DFT results

Calculations on CdVF4 in P2_1/c with r²SCAN+U yield a calculated band gap E_g of 0.18 eV.
With DFT (r2SCAN), we obtain for Nb2Re2Fe3 in P6/mmm a calculated band gap E_g of 0.00 eV.
With hybrid DFT (HSE06), we obtain for TlSnIrBr6 in R3 a calculated band gap E_g of 2.61 eV.
With HSEsol, we obtain for Hg2MoSe2 in P-3m1 a calculated band gap E_g of 0.00 eV.
Calculations on KLaTc2O6 in Pmma with DFT (r2SCAN) yield a calculated band gap E_g of 1.44 eV.
Calculations on BaGaSi in P-6m2 with r²SCAN+rVV10 yield a calculated band gap E_g of 0.00 eV.
With hybrid DFT (HSE06), we obtain for Li5CSe2 in Immm a calculated band gap E_g of 3.30 eV.
With r²SCAN+U, we obtain for Li2Mn(O2)3 in R-3 a calculated band gap E_g of 2.05 eV.
With hybrid DFT (HSE06), we obtain for CsRbAgAu in F-43m a calculated band gap E_g of 0.00 eV.
With DD-r²SCANH, we obtain for Na2LiPO4 in Pna2_1 a calculated band gap E_g of 9.22 eV.
With hybrid DFT (HSE06), we obtain for LiSnN in P6_3mc a calculated band gap E_g of 1.41 eV.
With DD-RSH-CAM with spin-orbit coupling, we obtain for Mg2AsN3 in Cmc2_1 a calculated band gap E_g of 4.95 eV.